Simulation summary

A free-standing 0.7 nm thick (112) film of Al3Hf [I4/mmm] (D022 structure, 3 atomic layers) was studied in RPBE on rescaled r2SCAN geometries, where its N(E_F) equals 0.662 states/(eV atom).
F randomly substituted for Ni in AlNi [Pm3̄m, #221] (2.8 per 100 lattice sites, or 6% of the Ni sites) was studied in LDA on PBEsol geometries (remark: many defects may have changed form on relaxing), where its N(E_F) equals 0.38 states/(eV atom).
Randomly placed Mo atoms on Ru sites in Ru [P63/mmc] (12.0 per 100 lattice sites) was studied in PBEsol, where its N(E_F) equals 0.78 states/(eV atom).
Antisite disorder in Cu2Al3 [P-3m1] (long-range order parameter 0.75, where 1 is ordered and 0 random) was studied in r2SCAN on PBEsol geometries (remark: a cell changed shape, which a film might not allow), where its N(E_F) equals 0.26 states/(eV atom) and its ΔE per atom with respect to the ideal crystal equals 0.077 eV/atom.
A free-standing 1.91 nm thick (100) film of OsSi [Pm-3m] (13 atomic layers, both faces Si-terminated) was studied in PBEsol + non-self-consistent spin-orbit coupling on rescaled r2SCAN geometries (remark: functionals differ widely on its moments; run without spin, though it may be magnetic), where its N(E_F) equals 0.421 states/(eV atom).
Within r2SCAN on PBEsol geometries, Re randomly substituted for Al in AlRu [Pm3̄m, #221] (11.8 per 100 lattice sites, or 24% of the Al sites) is found to have a N(E_F) of 0.35 states/(eV atom).